First-principles data

Task: estimate the ωB97X-D3(BJ) result for gaseous SeCl(NEt2)⁺ (doublet, cation of: chloro(diethylamido)selenium) (remark: the ion is at best metastable).
Answer: Se–Cl interatomic distance 2.100 angstrom, Se–N interatomic distance 1.779 angstrom and bond angle ∠(Cl–Se–N) 101 degrees